Calculated properties

dielectric-dependent r2SCAN hybrid on r2SCAN geometries gives Mg substituting for Ga at the Ga core of a 90° Shockley partial in GaAs (gallium monoarsenide) (F-43m, #216) (Burgers vector 1/6⟨112⟩, line along ⟨110⟩, glide plane (111), core structure: glide set, with the double-period reconstruction, one defect per 16.0 Å of line) (remark: the same calculation in r2SCAN missed its lab check in Si; includes the potential of a charged line, which depends on the cell) a segregation energy from the bulk (charge state -1) to the dislocation core (charge state +1), Fermi level at mid-gap, sign chosen so that positive means attraction of 0.24 eV.

HSE06 on r2SCAN+rVV10 geometries predicts that SrHfO3 in its perovskite form (unstressed Pnma phase) (remark: not checked against measurements) has a calculated band gap of 5.86 eV.

ωB97M-V/SMD//B3LYP-D4 with no outer waters gives the aqueous equilibrium [Ge(OH)5]⁻ + C6H8O7 ⇌ [Ge(C6H5O7)(OH)2(H2O)]⁻ + 2 H2O (ligand, in any protonation state: citrate) (remark: not checked against measurements, and ωB97M-V/SMD's mean absolute error on binding constants is 8.1 log units) a logarithm of the equilibrium constant (log_10 K) at 25 °C of 12.5 and a ΔG° of reaction at 25 °C of -71.5 kJ mol⁻¹.

ωB97M-V/SMD//B3LYP-D4 gives Cl⁻-induced Ti–N scission under aqueous conditions in the Ti(OH)3-NHTi(OH)3 cluster model of an oxidized titanium nitride surface (explicit solvation by 3 further H2O, 1 mol dm⁻³ etchant, mechanism in which the metal first coordinates the new ligand) (remark: this method missed its lab check; includes the metal's uptake of water; the metal may hold too few waters; forms with a further bridge, which can be much lower, were left out) a free energy of the pre-reaction complex with respect to the isolated reactants at 25 °C of -15.7 kJ mol⁻¹, a ΔG_TS1 relative to the sum of the isolated reactants (Ti–Cl bond making, T = 25 °C) of 45.7 kJ mol⁻¹, a Gibbs energy change at 25 °C from the separated reactants to the first intermediate (bond uncleaved, metal bearing a new group other than water) of 30.6 kJ mol⁻¹, a ΔG(TS2, 2 H transfers) vs. separated reactants at 25 °C of 100.3 kJ mol⁻¹, a G_rel of intermediate 2 after coordination of a new non-water ligand to the metal and before bond cleavage (25 °C, reference: separated reactants) of -12.5 kJ mol⁻¹ and a ΔG(TS3, Ti–N cleavage) vs. separated reactants at 25 °C of 8.2 kJ mol⁻¹.

HSE06 on r2SCAN geometries predicts that a Zn atom (bonded to 4 O at 1.92 to 2.15 Å) in a-In–Ga–Zn–O with cation ratio In:Ga:Zn = 4:1:1 (defect-free, melt-quenched sample 2) (remark: such values missed their lab check; a learned potential made the glass; the sign means little, as η is near 1) has a ⁶⁷Zn C_Q of -16.3 MHz.

r2SCAN+rVV10 on rev-vdW-DF2 geometries predicts that an ordered monolayer of the carboxylic acid C13H23F3O2 (R-COOH → RCOO* + ½ H2, R = 12,12,12-trifluorododecyl) on bare Cu(111) (4.55 molecules per nm², 1 per cell) (remark: not checked against measurements) has an energy change per molecule on reaction of the gas with the uncoated surface (negative if energy is released) of -1.85 eV and a surface work function prior to functionalisation of 4.96 eV.

DFT (r2SCAN) gives a Zn atom (bonded to 5 O; 2.66 Å from the defect) at interstitial H (charge -1; as a hydroxyl; nearest metals Ga at 2.3 Å, In at 2.4 Å, Zn at 2.7 Å, In at 2.7 Å and Zn at 2.8 Å) in a-In–Ga–Zn–O with cation ratio In:Ga:Zn = 2:1:2 (remark: such values missed their lab check; a learned potential made the glass; it may ionize in a larger cell; metals trap two of the electrons, and in HSE06 such forms are almost never as stable as charge +1) a ⁶⁷Zn C_Q of -17.2 MHz and an EFG asymmetry parameter η of 0.82.

DFT (LDA) predicts that wurtzite Al0.83Sc0.17N with Lu on 2.08% of the cation sites (stress-free, one quasi-random Al39Sc8LuN48 cell) (remark: the same calculation in r2SCAN+rVV10 missed its lab check) has an ε_∞ perpendicular to c of 4.99 and an ion-clamped dielectric constant parallel to c of 5.22.